DFT results

Q: What does r²SCAN give for an O atom (bonded to 3 In and 1 Zn; 2.66 Å from the defect) at an O vacancy holding one H (charge +1; as H on metal; the missing O was bonded to 2 Ga and 1 Zn; nearest metals Ga at 1.8 Å, Ga at 2.0 Å, Zn at 2.7 Å, Zn at 2.9 Å and Zn at 3.2 Å) in amorphous InGaZnO4 (cooled at 3 K/ps) (remark: such values missed their lab check; a learned potential made the glass)?
A: The ¹⁷O NMR quadrupolar coupling parameter C_Q is -1.46 MHz and the quadrupole asymmetry parameter η is 0.47.